Computed values

When H on the O site in α-NbO2 (16f position, CN = 3 (Nb), average neighbour distance 2.04 Å) is calculated with DFT (r2SCAN), the nearest-neighbour H–Nb distance, charge state +1 is 1.91 angstrom and the off-center displacement of H (charge state +1) is 0.15 angstrom.